First-principles data

[r2SCAN and r2SCAN+rVV10] ZnGa2Te2Se2 in P1: refractive indices for light polarised (at θ = 90° from z and φ = −177° from x) = 2.792, refractive indices for light polarised (at θ = 56° from z and φ = 93° from x) = 2.799, refractive indices for light polarised (at θ = 34° from z and φ = −87° from x) = 2.912
[r²SCAN] La2CuAlS5 in Cmc21: refractive indices for light polarised (along a) = 2.717, refractive indices for light polarised (along b) = 2.680, refractive indices for light polarised (along c) = 2.687
[r²SCAN] MgZnF4 in Pnc2: refractive indices for light polarised (along a) = 1.484, refractive indices for light polarised (along b) = 1.473, refractive indices for light polarised (along c) = 1.482 [measured: MgZnF4 (phase not stated): refractive index 1.4 (single crystal, at 589 nm, in the basal plane), refractive index 1.41 (single crystal, at 589 nm, along c)]
[r2SCAN and r2SCAN+rVV10] Ba2YInTe5 in Cmc21: refractive indices for light polarised (along a) = 2.820, refractive indices for light polarised (along b) = 2.653, refractive indices for light polarised (along c) = 2.773